First-principles data

ScInAlGaO6 in R3 by hybrid DFT (HSE06) (remark: doubtful: it includes the strain energy of another functional's geometry) → energy of mixing from ScInGa2O6 and ScInAl2O6 in the R3 structure 0.114 meV/atom